| formula | symmetry | case | method | theoretical width of the largest electronic gap close to EF [eV] | theoretical energy gap between occupied and unoccupied states [eV] | net spin magnetisation per cell [μB] | maximum atom-resolved spin moment [μB] |
|---|---|---|---|---|---|---|---|
| ZnSr2NSb | P21/m | neutral Sb vacancy (V_Sb), 30-atom cell | PBEsol0 | 0.839 | 0.000 | 1 | 0.062 |